Simulation summary

C8H8O3 [Cc] | r²SCAN+rVV10 | electron density-of-states effective mass 5.1 mₑ | effective density of states for electrons at T = 300 K 2.9e+20 cm⁻³ | energy separation to the next conduction band 0.22 eV | effective mass of holes 8.4 mₑ | mdh* 11 mₑ | effective density of states at the valence band edge at 300 K 9.5e+20 cm⁻³
ordered Hf0.5Ti0.5S2 [P2/m] | r²SCAN+rVV10 | formation enthalpy -1.64 eV/atom